Computed values

ordered Ga$_{0.5}$Al$_{0.5}$P (space group P3m1, #156), (11$\bar{2}$0) surface plane, 3.9 Å film
functional: LAK
valence band maximum below the vacuum level: 6.19 eV